Computed values

Calculations on Al5GaSe6 (#8) with rev-vdW-DF2 (remark: doubtful) yield an electron band mass of 0.42 mₑ. Calculations on W3Mo2S7Se3 (Cm) with rVV10 yield a m_h* (harmonic average over directions) of 0.758 mₑ, a VRH shear modulus G of 34.69 GPa, a modulus of elasticity (Hill average) of 86.12 GPa and a VRH Poisson's ratio of 0.241. Calculations on the (100) surface of TlHfSe2Cl (P21/m) (8.2 Å film) with N12 (remark: doubtful: it includes the strain energy of another functional's geometry) yield a surface energy per unit area of 0.06 J m-2. Calculations on the (010) facet of Y2BiSbO8 (#65) (3.6 Å film) with HSE06 yield a calculated E_gap of 2.00 eV. With HISS, we obtain for Mn substituting for Al in Ti2AlC MAX phase (P63/mmc) (12.5% Mn) an electronic DOS in a window of about ±0.4 eV centered on the Fermi energy of 0.276 states/eV per atom, a spin polarization around the Fermi energy of 1.57 %, a total magnetic moment per cell of 4.616 μB and a largest local magnetic moment (spin contribution) of 4.576 μB. Calculations on the (010) surface of MgHg4SeTe4 (Imm2) (9.1 Å film) with HSE06 yield a conduction band minimum below the vacuum level of 4.24 eV. Calculations on manganese on the lead site (MnPb) (3-fold site) in tetragonal Pb3O4 (1 in 12) with vdW-DF-cx (remark: doubtful: it includes the strain energy of another functional's geometry) yield a substitutional energy of -0.64 eV. With PBEsol, we obtain for CuGa2S3Br (P1) (remark: doubtful: it relaxed to a cell whose proportions differ from the given one's by over 8%) an electron band mass of 0.21 mₑ. With r2SCAN, we obtain for zirconium on the hafnium site (ZrHf) in CuBiHfS4 (#74) (1 in 4) a substitutional energy of -0.06 eV. With HSE06, we obtain for the (001) facet of monoclinic GeO2 (4.4 Å film) an average nearest-neighbour interatomic distance of 1.737 angstrom, a z_max − z_min of the slab's atomic positions of 4.435 angstrom and a shortest interatomic distance d_min of 1.691 angstrom. With HSE06, we obtain for Ga substituting for Al (next to 6 Al, 1 Pt and 7 Rh) in Rh5PtAl6 (C2/m) (1 in 18) (remark: doubtful: it includes the strain energy of another functional's geometry) a substitutional energy of 0.84 eV. With SCAN, we obtain for Mg4Se3S (#215) a calculated E_gap of 3.39 eV. Calculations on titanium on the hafnium site (Ti_Hf) (site 2 of 2) in Hf2Ta3VC6 (#156) (1 in 8) with PBEsol yield a substitutional energy of 0.12 eV. With PBEsol, we obtain for SrCaHgP2 (#36) a ΔE_f of -0.92 eV per atom. Calculations on yttrium on the lanthanum site (YLa) in La2Cu2O5 (#55) (1 in 8) with r2SCAN yield a length of lattice vector a of 5.482 angstrom, a cell length b of 10.46 angstrom, a lattice constant c of 3.855 angstrom, a doped-site bond distance d_avg, averaged over the 10 nearest neighbours of 2.583 angstrom and a volume change per atom of -0.579 %. Calculations on double perovskite Ba2CoMoO6 with r2SCAN (remark: doubtful: the cell's symmetry or starting geometry may have kept it from a lower structure) yield an electronic DOS in a window of about ±0.4 eV centered on the Fermi energy of 0.323 states/eV per atom. Calculations on cadmium on the zinc site (CdZn) (site 3 of 3) in Zn7Al (#187) (1 in 21) with r2SCAN (remark: doubtful: the k-mesh, or the interpolation on it, may be too coarse) yield a length of lattice vector a of 5.211 angstrom, a lattice constant c of 5.210 angstrom, a doped-site bond distance d_avg, averaged over the 12 nearest neighbours of 2.914 angstrom and a volume change per atom of 4.834 %. Calculations on Mo substituting for V in VCrB2 (Amm2) (1 in 7) with r²SCAN-L yield an electronic DOS in a window of about ±0.4 eV centered on the Fermi energy of 0.552 states/eV per atom. Calculations on W2Sn2Te5S3 (#1) with HSE06 (remark: doubtful: it includes the strain energy of another functional's geometry) yield a ΔE_f of -0.03 eV per atom. With vdW-DF2, we obtain for the (11-20) facet of Pb3Sn2STe4 (#160) (6.7 Å film) a conduction band minimum below the vacuum level of 4.36 eV. Calculations on CuGe2As3 (#44) with WC yield an electronic DOS in a window of about ±0.2 eV centered on the Fermi energy of 0.122 states/eV per atom. Calculations on the (10-10) facet of Fe2Si (#189) (5.6 Å film) with r2SCAN yield a work function of 4.69 eV. Calculations on a (10-11) thin film of IrPd2Sn4 (about 11 Å thick (on the ordered crystal's own axes), with Ga for the outermost Sn) with v2-sregTM yield a work function of 4.42 eV. With optB88-vdW, we obtain for the (001) facet of TiSe2 (#227) (12.6 Å film) (remark: doubtful: it includes the strain energy of another functional's geometry) a surface energy per unit area of 0.53 J m-2.